First-principles data

hybrid DFT (HSE06) predicts that Se on P's site next to a vacancy of In in zinc-blende InP in F-43m (charge -1, spin 1/2, about Cs symmetry, nucleus: In with 4 P at 2.54 to 2.57 Å, 2.55 Å from the atom with the most spin, mean of 2 alike) has a Voronoi spin population of the atom of 0.004 electrons, a local s-channel spin population (PAW-sphere projection) of -0.004 electrons, a local p-channel spin population (PAW-sphere projection) of -0.004 electrons and a d-orbital spin population in the atom's PAW sphere of 0.010 electrons. ωB97X-D3(BJ) predicts that the gas-phase ligand exchange Ir(acac)(cod) + Al(CH3)3 → Ir(CH3)(cod) + Al(acac)(CH3)2 (acac: acetylacetonate, cod: 1,5-cyclooctadiene) has a S(TS) − ΣS(isolated starting reactants) at 298 K and 1 bar for step 2 of 2 on the singlet path of -211.7 J/(mol K) and a ΔE$_{ZPE}$ (separated reactants → transition state of singlet step 2 of 2) of 9.0 kJ mol⁻¹. r²SCAN on r²SCAN+rVV10 geometries gives 2H-MoTe$_{2}$ (space group P63/mmc) with F replacing 1% of the Te atoms (2.6×10²⁰ cm⁻³) (layered bulk, q = 0 dopants in a periodic supercell, cell fixed at the host r2SCAN+rVV10 lattice, dopant site m, spin-orbit coupling not included) (remark: not checked against measurements; another form is close in energy, and other methods may prefer it) a theoretical VBM-referenced mean energy of the in-gap impurity band (IB) for majority spin of 0.24 eV, a theoretical offset from the valence band maximum to the bottom of the majority-spin in-gap dopant band of 0.24 eV, a theoretical upper edge of the majority-spin impurity band in the gap, measured from the valence band maximum of 0.24 eV, an occupancy of the majority-spin in-gap impurity band of 100 %, a degree of localisation on F of the majority-spin impurity band in the gap of 4 % and a proportion of the impurity-induced majority-spin gap states on the fluorine atom's nearest neighbours of 52 %. hybrid DFT (HSE06) gives a Ge vacancy near the interface of SiO2 on Si0.5Ge0.5(001) strained to Si (9.1 Å into the Si0.5Ge0.5 from interface 2, at a site bonded to 2 Ge + 2 Si) (remark: one site in one model; not converged with the cell's size; this method missed its lab check) an effective correlation energy U for defect charge q = 0 of 0.50 eV. PBEsol on r²SCAN geometries gives Ag on Ta's site in TaN in P-62m (the lowest of the inequivalent sites) (remark: not checked against measurements; may not be converged with the cell's size) a solution energy of Ag relative to bulk Ag and bulk Ta of 4.45 eV. hybrid DFT (HSE06) predicts that P on the Ga site (PGa) in gallium monophosphide (total spin moment of 1 μB in the +1 charge state and 0 μB in the 0 charge state) has a generalised configuration coordinate offset ΔQ between the +1 and 0 charge states of 7.05 amu^½ Å and a largest shift in atomic position between the relaxed +1 and 0 charge states of 1.14 angstrom. DFT-PBEsol predicts that 1L-PbS in the SnS-type phase (with the ferroelectric distortion removed, ferroelectric-phase lattice kept) (remark: not checked against measurements; it has no polar well) has an energy difference ΔE relative to the polar phase of 0.00 meV per 4-atom cell. HSE06 on r²SCAN geometries gives an O atom (bonded to 3 In and 1 Ga at 1.87 to 2.41 Å) in amorphous 2:3:1 indium-gallium-zinc oxide (pristine structure from quench run 5) (remark: such values missed their lab check; a learned potential made the glass) a ¹⁷O C_Q of 4.15 MHz. r²SCAN+rVV10 gives NaCl-type Al$_{0.75}$Sc$_{0.25}$N with beryllium substituting for 2.08% of the cations and oxygen for 2.08% of the anions (relaxed lattice parameters and positions (zero stress), one Al$_{35}$Sc$_{12}$BeN$_{47}$O SQS, no configurational averaging) an effective coordination number around N of 5.7, an average first-shell bond length of N of 2.064 angstrom, an effective coordination number around O of 5.0 and an average first-shell bond length of O of 2.129 angstrom. transition-state theory on rev-vdW-DF2//r²SCAN+rVV10 predicts that the reaction O-H* + ZrI4 → O-ZrI3* + HI (first ligand exchange) on hydroxylated α-Al2O3(0001), with 15.3 bridging OH per nm² (1.37 nm² cell) (remark: r2SCAN+rVV10 missed its lab check on barriers; a higher saddle may lie on the way; a lower path may exist) has a log10 of the rate constant (s⁻¹) for reaction from the adsorbed state at 100 °C of -7.0, a log10 of the rate constant (s⁻¹) for reaction from the adsorbed state at 200 °C of -2.7, a log10 of the rate constant (s⁻¹) for reaction from the adsorbed state at 300 °C of 0.1 and a log10 of the rate constant (s⁻¹) for reaction from the adsorbed state at 400 °C of 2.0. DFT (r2SCAN) gives diffusion of the pair of substitutional Si and a vacancy on Al sites along the Σ5 (310)[001] symmetric tilt grain boundary in L12 Al3Sc (remark: not checked against measurements) an E$_{m}$ along [001] of 1.62 eV, an E$_{m}$ along [1$\bar{3}$0] of 2.27 eV, a migration barrier along the easiest direction, referenced to bulk of 0.45 eV and a migration barrier in the easiest direction minus the bulk's, plus the segregation energy of -1.17 eV. DFT (r2SCAN) predicts that the Cd-Ga pair (Cd$_{\mathrm{Ga}}$–Ga$_{\mathrm{i}}$) in gallium mononitride (charge state +2) has a net atomic charge from Bader analysis for one Ga atom 1.1 Å from the center of the defect of 1.53 e, a mean Bader charge on 2 N atoms at 1.9 Å from the defect centre of -1.59 e, a net atomic charge from Bader analysis for one N atom 2.4 Å from the center of the defect of -1.59 e, a net atomic charge from Bader analysis for one N atom 2.6 Å from the center of the defect of -1.56 e, a mean Bader charge on 2 Ga atoms at 3.0 Å from the defect centre of 1.58 e and a net atomic charge from Bader analysis for one N atom 3.1 Å from the center of the defect of -1.67 e. DFT (r2SCAN) gives germanium and cerium co-doped tetragonal-phase ZrO$_{2}$ (P42/nmc), at 3.12% and 3.12% of cation sites, respectively (relaxed lattice parameters and positions (zero stress), one Zr$_{30}$GeCeO$_{64}$ SQS, no configurational averaging) (remark: not checked against measurements) a theoretical VBM–CBM gap (counting any defect levels) of 2.63 eV. hybrid DFT (HSE06) gives Au on Si's site next to B on Si's site in diamond cubic Si in Fd-3m (net spin 2 μB at charge 0 and 3 μB at charge -1) (remark: the spin is unsure; the pair isn't bound at some charges; such energies were too low in their lab check) a classical (Franck-Condon) emission energy for radiative electron capture at charge 0 of 0.48 eV, a vertical absorption energy for exciting an electron from the defect at charge -1 to the conduction band of 0.66 eV, a vertical emission energy for radiative capture of a hole by the defect in charge state -1 of 0.48 eV and a vertical photoionisation energy for hole release from charge state 0 of 0.66 eV. RPBE//rev-vdW-DF2 predicts that the surface reaction Al(CH$_{3}$)$_{2}$Cl* → Al(CH$_{3}$)$_{2}$* + Cl* over NiAl(110) (Al/Ni termination) at an acac coverage of 2.4 per nm² (1.64 nm² cell, acac: acetylacetonate) (remark: the saddle has no imaginary mode on a rigid slab; the clean surface's cell may differ in width) has a difference in gas-referenced transition-state energy between the covered and clean surfaces (covered − clean) of 0.56 eV. r²SCAN on HSE06 geometries predicts that the Sb-vacancy pair (SbGe–VGe) in rutile germanium oxide in P4$_{2}$/mnm (charge state -2, total spin 1/2, approximate point group C1) has a total germanium spin population of -0.02 electrons, a total oxygen spin population of 1.02 electrons and a total antimony spin population of 0.00 electrons. DFT-PBEsol predicts that a single Al adatom on monolayer 1T-HfS2 (unreacted with the surface) (remark: the same calculation in r2SCAN+rVV10 missed its lab check) has an adatom adsorption energy vs. free atom, sign chosen so that positive means bound of 2.85 eV. ωB97M-V/SMD//B3LYP-D4 gives HF-induced splitting of Si(OH)$_{3}$-OSi(OH)$_{3}$ (SiO$_{2}$ model cluster) at its Si–O bond under aqueous conditions (microsolvated by 6 extra waters, 1 mol/L etchant, associative route) (remark: this method missed its lab check) a gas-phase electronic contribution to ΔG‡ at 25 °C of -65.5 kJ mol⁻¹, an implicit solvation term in ΔG‡ (25 °C) of 15.6 kJ mol⁻¹, a vibrational zero-point term in the activation Gibbs energy at T = 25 °C of 26.6 kJ mol⁻¹, a thermal contribution to the activation enthalpy (excluding zero-point energy) at 25 °C of -9.2 kJ mol⁻¹ and an activation entropy term −TΔS‡ at 25 °C of 77.0 kJ mol⁻¹. RPBE//rev-vdW-DF2 gives the surface reaction RuCl2(CO)3(ad) → RuCl2(CO)2(ad) + CO(ad) on Al-terminated RuAl(100) after deposition of 14.9 Al atoms/nm² (in-plane cell area 1.07 nm²) (remark: the layer is metastable; only an estimate, as no saddle converged; further bonds break past the saddle) an E$_{TS}$ relative to the gas-phase reactant of -1.13 eV and a difference in gas-referenced transition-state energy between the covered and clean surfaces (covered − clean) of 1.04 eV. rev-vdW-DF2//r²SCAN+rVV10 predicts that the reaction Cd* + 2 F* + 2 HI(g) → Cd vacancy + CdI2(g) + 2 HF(g) at a top Cd atom (originally bonded to 7 F) on CdF$_{2}$(111) surface (1.50 nm² surface cell) (remark: r2SCAN+rVV10 missed its lab check on which materials etch) has an overall reaction energy per removed atom of 1.44 eV. hybrid DFT (HSE06) predicts that a hafnium–oxygen divacancy (VHf–VO) in monoclinic hafnium dioxide in P2$_{1}$/c (O site, CN = 3 (Hf), d$_{avg}$ = 2.08 Å, M = 0 μB (q = 0), 1 μB (q = -1), metastable at q = 0) (remark: one charge is never the lowest (negative U); one vibration describes it poorly; from an extrapolated curve; such values missed their lab check) has an electron–phonon coupling strength (Huang–Rhys factor) in charge state 0, from the geometry of charge state -1 of 35. rev-vdW-DF2 gives the band of the O-H stretch of weakly hydrogen-bonded OH bonded to Si (the lower in wavenumber of 2 such; 2 modes per cell) at the reacting site after the step O-SiMe3* + AlCl3 → O-AlCl2* + SiMe3Cl (earlier: SiMe3(NMe2) binds at O-H and loses NMe2 as HNMe2) on α-cristobalite SiO$_{2}$(101) surface with 4.9 single silanol groups per nm² (cell area 1.6 nm²) (remark: the product may have lower forms) an average length of the bonds undergoing the stretching vibration of 0.981 angstrom. DFT (r2SCAN) predicts that a Si dangling bond (backed by two N and one O) near the interface of Si4O5N2 on Si(001) (1.9 Å into the amorphous Si4O5N2 from interface 1, total charge 0, reaction: Si• + HF → Si-F + H) (remark: one path at one site in one model; the bonds that change differ from those named; may include a change elsewhere in the stack; not checked against measurements) has a reaction energy ΔE$_{r}$ with non-interacting reactants and non-interacting products of -0.83 eV. DFT (r2SCAN) predicts that an In atom (with a share of the trapped electrons; neighbours O at 2.09, 2.16 and 2.19 Å; nearest metal Zn at 2.71 Å; 2.82 Å from the defect) at an O vacancy holding one H (charge -1; as H on metal; the missing O was bonded to 1 Ga and 3 Zn; nearest metals Zn at 1.7 Å, Ga at 2.1 Å, Zn at 2.5 Å, Zn at 2.8 Å and In at 2.8 Å) in amorphous 2:1:2 indium-gallium-zinc oxide (remark: such values missed their lab check, which had only other elements; a learned potential made the glass; it may ionize in a larger cell; metals trap two of the electrons, and in HSE06 such forms are almost never as stable as charge +1) has a ¹¹⁵In nuclear quadrupole coupling constant (C_Q) of 283 MHz and an electric-field-gradient (EFG) asymmetry η of 0.08. RPBE on rescaled r²SCAN geometries predicts that a free-standing 2.04 nm diameter [100] nanowire of moly disilicide in I4/mmm (wire stoichiometry Mo$_{26}$Si$_{52}$, 78 atoms in the 1D unit cell) (remark: this method missed its lab check on elements' work functions) has a work function Φ of 4.39 eV. DFT (r2SCAN) gives an H atom (of a hydroxyl; nearest O at 0.969 and 2.31 Å; its O has Zn at 2.08 Å (which has 4 O), Zn at 2.21 Å (3 O), Zn at 2.24 Å (5 O)) at interstitial H (charge -1; as a hydroxyl; nearest metals Zn at 2.3 Å, Zn at 2.4 Å, Zn at 2.6 Å, Zn at 2.7 Å and Ga at 3.0 Å) in amorphous Ga-Zn oxide (Ga:Zn = 1:2) (remark: such values missed their lab check, which had only other elements; a learned potential made the glass; metals trap two of the electrons, and in HSE06 such forms are almost never as stable as charge +1; includes a lasting rearrangement of the glass) a quadrupolar coupling C_Q(²H) of 0.297 MHz and an electric-field-gradient (EFG) asymmetry η of 0.04. r²SCAN+rVV10 with HSE06 band edges predicts that Sn at the Se position (SnSe) in Ge$_{4}$Se$_{3}$S in P$\bar{1}$ (ordered alloy, Wyckoff position 2i, coordinated by 3 Ge at an average distance of 2.57 Å) (remark: a charge may not be stable) has a (2+/4+) thermodynamic transition level above the valence band edge of 0.21 eV, a (2+/4+) thermodynamic transition level below the conduction band edge of 1.24 eV, a (0/2+) thermodynamic transition level above the valence band edge of 0.27 eV and a (0/2+) thermodynamic transition level below the conduction band edge of 1.18 eV. hybrid DFT (HSE06) predicts that La at the Mg position (LaMg) in Zn$_{3}$MgSe$_{4}$ in P$\bar{4}$3m (ordered structure, atoms exchanged with the bulk elements) (remark: a hybrid suits this metal reservoir poorly; not checked against measurements) has a ΔH$_{f}$ (E$_{F}$ = E$_{VBM}$ + E$_{g}$/2) of -0.70 eV, a defect charge state q (E$_{F}$ at midgap) of 1 e and a formation energy in the +1 charge state with the Fermi level at the valence band maximum of -2.02 eV. DFT (r2SCAN) gives an O atom (bonded to 3 Ga at 1.89 to 1.92 Å) in amorphous Ga-Zn-O with Ga:Zn = 2:1 (pristine structure from quench run 3) (remark: such values missed their lab check; a learned potential made the glass) a ¹⁷O C_Q of 5.94 MHz and an electric-field-gradient (EFG) asymmetry η of 0.29. ωB97X-D3(BJ) gives the gas-phase conversion of SiF$_{4}$ to SiCl$_{3}$SiF$_{3}$ via silylation by Si$_{2}$Cl$_{6}$ with release of SiCl$_{3}$F a reaction entropy change ΔS at 298 K and a pressure of 1 bar of 23.3 J/(mol K) and a zero-point energy difference (products minus reactants) of -0.5 kJ mol⁻¹. HSE06 on r²SCAN geometries gives an O atom (bonded to 2 In and 2 Zn; 2.90 Å from the defect) at an O vacancy (charge +2; the missing O was bonded to 1 In and 2 Zn; nearest metals In at 2.2 Å, Zn at 2.3 Å, Zn at 2.5 Å, In at 3.2 Å and In at 3.7 Å) in amorphous In-Zn oxide (In:Zn = 5:1) (remark: such values missed their lab check; a learned potential made the glass) a ¹⁷O C_Q of 2.98 MHz. ωB97M-V/SMD//B3LYP-D4 predicts that F⁻ attack on the Si-Si bond of SiH$_{2}$-SiH$_{2}$ in the ring SiH$_{2}$(SiH$_{2}$)$_{5}$ in aqueous solution (amorphous-silicon cluster model) (3 additional explicit H₂O, etchant at 1 mol L⁻¹, alternative pathway (associative) rather than the lowest found) (remark: this method missed its lab check; rough, as a constrained structure stands in for a saddle) has a maximum Gibbs energy rise from the reactants or any minimum to a later transition state at 25 °C of 93.1 kJ mol⁻¹.